Simulation summary

diamond-cubic germanium, Asᵢ, in the q = -1 charge state
functional: HSE06
remark: from a small supercell, whose images affect the defect strongly
d(As–Ge) to the closest Ge atom: 2.38 Å
spring constant for stretching between arsenic and the closest germanium atom: 8.9 eV/Å²
distance from As to each of its 2nd to 3rd closest Ge neighbors: 2.40 Å
radial force constant k_r between As and each of the 2nd to 3rd closest neighbouring Ge atoms: 8.1 eV/Å²
As–Ge distance (4th nearest Ge atom): 3.04 Å
bond-stretching force constant k between As and its 4th closest Ge atom: 1.2 eV/Å²